| Compound | Space group | System | Method | Remark | Isotropic ¹⁷⁷Hf hyperfine coupling a [MHz] | Axial ¹⁷⁷Hf hyperfine coupling b (A∥ = a + 2b) [MHz] |
|---|---|---|---|---|---|---|
| m-hafnium dioxide | - | Ta_i, charge -2, spin 1/2, about C1 symmetry, nucleus: Hf with 7 O at 2.09 to 2.26 Å, 2.86 Å from the atom with the most spin | r2SCAN on HSE06 geometries | hardly checked against measurements for such a metal; this charge is never the stable one; the orbital term is left out, and may be large; the isotropic part lacks core polarization | -16.7 | -1.62 |
| HfZrO4 | Pc | C on O's site, polar orthorhombic phase, Hf and Zr in alternate (001) planes, charge -1, spin 1/2, on the O site with 2 Hf and 2 Zr at a mean 2.19 Å, about C1 symmetry, nucleus: Hf with 6 O at 2.08 to 2.31 Å and 1 C at 2.23 Å, 2.23 Å from the atom with the most spin | hybrid DFT (HSE06) | this charge is never the stable one; the isotropic part lacks core polarization | 79.1 | 11.6 |
| zircon-type hafnium orthosilicate | - | v_O–H_i complex, charge 0, spin 1/2, about Cs symmetry, nucleus: Hf with 7 O at 2.10 to 2.31 Å and 1 H at 2.33 Å, 3.66 Å from the atom with the most spin | PBEsol on HSE06 geometries | hardly checked against measurements for such a metal; this charge is never the stable one; the orbital term is left out, and may be large; the isotropic part lacks core polarization | 91.6 | 9.70 |